First-principles data

crystal  symmetry  case  theory  remark  log10 of the diffusion coefficient in m²/s at 100 °C  log10 of the diffusion coefficient in m²/s at 400 °C  log10 of the diffusion coefficient in m²/s at 800 °C  Arrhenius activation energy E_a of diffusion at 400 °C [eV]  log₁₀[D₀/(m² s⁻¹)] at 400 °C
WN (tungsten mononitride)  Pm-3m  Ar diffusing interstitially, at rest Ar takes a site of N and pushes that atom out  r²SCAN+rVV10 + harmonic transition-state theory on rescaled r²SCAN geometries and vibrations  not checked against measurements; the lowest interstitial has a host atom off its site, which may take a high barrier to reach; in the undisturbed crystal it would dissolve less, bind to vacancies much more strongly and perhaps move faster; the small cell strains the interstitial, raising its energy; one saddle of the network is mostly a move of host atoms, with an assumed prefactor; a lower path may have been missed; most of the impurity would be trapped at vacancies, so a measured diffusivity would be lower; reaching this path from the most stable site may cost more  -58.7  -36.0  -25.4  3.77  -7.7